Computed values

| formula | symmetry | case | theory | ionisation energy [eV] |
|---|---|---|---|---|
| rhombohedral SnPS3 | R-3, no. 148 | isolated sheet, layer count 2 | rev-vdW-DF2 | 5.91 |